DFT results

At the PBEsol level, Cr2Te3 (R-3) (remark: doubtful) shows a density of states N(E) averaged over approximately EF ± 0.2 eV of 0.313 states/eV per atom and a spin polarization around the Fermi energy of 42.79 %.